{"formula": "α-cristobalite SiO2(101) with a single-silanol density of 4.9 nm⁻²", "case": "band of the Si-O stretch of O bonded to Mg and Si (the lower in wavenumber of 2 such; one mode per cell) at the reacting site before the step Mg-O-H* + Hf(NMe2)4 → Mg-O-Hf(NMe2)3* + HNMe2 (earlier: MgCp2 binds at O-H and loses Cp as CpH, then H2O replaces the grafted group's Cp with OH, releasing CpH), in-plane cell area of 1.6 nm²", "xc": "GGA-PBEsol", "remark": "not checked against measurements; other bonds also changed, which the equation doesn't show", "absolute IR intensity A per cell (E-field perpendicular to the surface) [km/mol]": 49}
{"formula": "H-terminated Si(100)-(2×1) (one H per dimer atom)", "case": "band of the antisymmetric C-H stretch of CH3 bonded to Si (6 modes per cell) at the reacting site after the step Si-H* + SiMe3(NMe2) → Si-SiMe3* + HNMe2, in-plane cell area of 1.2 nm²", "xc": "r2SCAN+rVV10", "remark": "not checked against measurements; the product may have lower forms", "absolute IR intensity A per cell (E-field perpendicular to the surface) [km/mol]": 16}
{"formula": "a-HfO2 surface at a coverage of 6.7 OH/nm²", "case": "band of the bend of OH bonded to two Hf (mixed with the Hf-O stretch of OH bonded to two Hf; symmetric Hf-O stretch of OH bonded to two Hf; the 6th highest in wavenumber of 7 such; one mode per cell) at the reacting site after the step O-HfCl3* + H2O → O-HfCl2(OH)* + HCl (earlier: HfCl4 binds at O-H and loses Cl as HCl), in-plane cell area of 1.2 nm²", "xc": "rev-vdW-DF2", "remark": "not checked against measurements; one small patch, and a learned potential made the glass; the product may have lower forms", "absolute IR intensity A per cell (E-field perpendicular to the surface) [km/mol]": 0.0}
{"formula": "a-InGaZnO4 surface at a coverage of 6.9 OH/nm²", "case": "band of the O-H stretch of OH bonded to Ga (one mode per cell) at the reacting site after the step O-SiH2(NHtBu)* + H2O → O-SiH2(OH)* + tBuNH2 (earlier: SiH2(NHtBu)2 binds at O-H and loses NHtBu as tBuNH2), in-plane cell area of 1.2 nm²", "xc": "r2SCAN+rVV10", "remark": "not checked against measurements; one small patch, and a learned potential made the glass; the product may have lower forms", "absolute IR intensity A per cell (E-field perpendicular to the surface) [km/mol]": 2.3}
{"formula": "bare Ir(111)", "case": "band of the symmetric C-H stretch of CH3 bonded to Ga (2 modes per cell) at the reacting site after the step GaMe3 → GaMe2* + Me*, 1.0 nm² cell", "xc": "GGA-PBEsol", "remark": "not checked against measurements; the product may have lower forms", "absolute IR intensity A per cell (E-field perpendicular to the surface) [km/mol]": 5.0}
{"formula": "bare molybdenum (110) substrate", "case": "band of the in-plane vibration of H bonded to three Mo (the lower in wavenumber of 2 such; one mode per cell) at the reacting site before the step F* + H* → HF (earlier: HF dissociates at a bond to H), in-plane cell area of 1.1 nm²", "xc": "GGA-PBEsol", "remark": "not checked against measurements", "absolute IR intensity A per cell (E-field perpendicular to the surface) [km/mol]": 0.3}
{"formula": "β-Si3N4(0001) with 6.0 NH2/nm² and 6.0 NH/nm²", "case": "band of the rock of CH2 bonded to C and N (mixed with the rock of CH3 bonded to C; one mode per cell) at the reacting site after the step N-H* + Hf(NEtMe)4 → N-Hf(NEtMe)3* + HNEtMe, in-plane cell area of 1.5 nm²", "xc": "GGA-PBEsol", "remark": "not checked against measurements; the product may have lower forms", "absolute IR intensity A per cell (E-field perpendicular to the surface) [km/mol]": 0.1}
{"formula": "Ru(0001) with a (2×2) O adlayer at quarter-monolayer coverage in hcp hollows", "case": "band of the bend of CH bonded to two C and Pt (mixed with the C-C stretch of CH bonded to two C and Pt; the highest in wavenumber of 7 such; one mode per cell) at the reacting site after the step Pt(MeCp)Me3 → Pt(MeCp)Me2* + Me*, in-plane cell area of 1.0 nm²", "xc": "r2SCAN+rVV10", "remark": "not checked against measurements; the product may have lower forms", "absolute IR intensity A per cell (E-field perpendicular to the surface) [km/mol]": 0.0}
{"formula": "otherwise H-covered Ge(001)-2×1", "case": "band of the rock of BH2 bonded to two Ge (mixed with the twist of BH2 bonded to two Ge; one mode per cell) at the reacting site after the step B2H6(g) → BH3* + BH3(g) (at the two atoms of one dimer (bare Ge and bare Ge)), 2.6 nm² cell", "xc": "GGA-PBEsol", "remark": "not checked against measurements; the product may have lower forms", "absolute IR intensity A per cell (E-field perpendicular to the surface) [km/mol]": 0.0}